Computed values

## Hf<sub>3</sub>S<sub>2</sub>Se<sub>3</sub>Te (space group No. 156)
rVV10 results
wavenumber of the lowest-lying optical phonon at the Brillouin zone centre (negative if imaginary): 17.60 cm^-1